Simulation summary

WC run on tantalum niobium oxide (TaNbO5) (Pm), Zr-on-Nb substitution, 1/4 substitution (remark: doubtful: it includes the strain energy of another functional's geometry) finished: ΔE_sub = 0.08 eV
optB88-vdW run on Heusler AlNbRu2, Hg-on-Al substitution, 1/8 substitution (remark: doubtful: it includes the strain energy of another functional's geometry) finished: ΔE_sub = 2.99 eV
SevenNet-l3i5 (machine-learned potential) run on TaNbC (P3m1), Mo substituting for Ta, 1 in 9 finished: ΔE_sub = 0.77 eV
DFT (LDA) run on Ge7Si3 (Cm), Ga-on-Si substitution (site 2 of 3), 1/9 substitution finished: ΔE_sub = 0.27 eV